Calculated properties

We ran r2SCAN on TiYSb in I4/mmm and found that its magnitude of the Ti spin magnetic moment with spin-orbit coupling is 1.30 Bohr magnetons.